DFT results

Formula	Space group	System	Method	Remark	Result
AgK5Se3	P-62m, No. 189	+1.5% (0001) biaxial strain	HSE06@PBE	-	theoretical lowest direct band-gap energy E_dir 1.928 eV
InB4Sb5	R3m, No. 160	-	PET-OMAD-S (machine-learned potential)	without LO-TO splitting	highest Γ-point phonon frequency 610 cm-1